We ran hybrid DFT (HSE06) on the complex formed by Be at the Al position and Li at the Al position in wurtzite aluminum nitride (charge -1, spin 1, about C1 symmetry, nucleus: N with 1 Be at 1.78 Å, 2 Al at 1.89 to 1.91 Å and 1 Li at 2.18 Å, with the most spin) and found that its principal ¹⁴N hyperfine value (smallest in size) is -7.41 MHz, its principal ¹⁴N hyperfine value (middle in size) is -7.86 MHz, its principal ¹⁴N hyperfine value (largest in size) is 46.1 MHz and its core-polarization part of the isotropic ¹⁴N hyperfine coupling is -17.8 MHz.
We ran hybrid DFT (HSE06) on the complex formed by N at the O position and Ti at the Hf position in monoclinic hafnia (P2$_{1}$/c, #14) (charge 0, spin 1/2, on the O site with 3 Hf at a mean 2.08 Å, about C1 symmetry, nucleus: N with 1 Ti at 1.95 Å and 2 Hf at 2.16 to 2.22 Å, part of the defect and with the most spin) (remark: this charge is never the stable one) and found that its principal ¹⁴N hyperfine value (smallest in size) is -17.0 MHz, its principal ¹⁴N hyperfine value (middle in size) is -17.3 MHz, its principal ¹⁴N hyperfine value (largest in size) is 91.7 MHz and its core-polarization part of the isotropic ¹⁴N hyperfine coupling is -37.7 MHz.
When the complex formed by C at the B position and a vacancy on the N sublattice in hexagonal boron nitride (at the measured lattice, charge +1, spin 1/2, about C2v symmetry, nucleus: N with 1 C at 1.32 Å and 2 B at 1.48 to 1.50 Å, 1.32 Å from the atom with the most spin, mean of 2 alike) is calculated with hybrid DFT (HSE06), the principal ¹⁴N hyperfine value (smallest in size) is 6.73 MHz, the principal ¹⁴N hyperfine value (middle in size) is 10.1 MHz, the principal ¹⁴N hyperfine value (largest in size) is 17.8 MHz and the core-polarization part of the isotropic ¹⁴N hyperfine coupling is -0.62 MHz.
When the complex formed by Mn at the Ga position and Zn at the Ga position in alpha-gallium nitride (charge +1, spin 1, about Cs symmetry, nucleus: N with 1 Mn at 1.75 Å, 2 Ga at 2.02 Å and 1 Zn at 2.18 Å, 1.75 Å from the atom with the most spin) is calculated with hybrid DFT (HSE06), the principal ¹⁴N hyperfine value (smallest in size) is -0.52 MHz, the principal ¹⁴N hyperfine value (middle in size) is -0.90 MHz, the principal ¹⁴N hyperfine value (largest in size) is -8.29 MHz and the core-polarization part of the isotropic ¹⁴N hyperfine coupling is 2.21 MHz.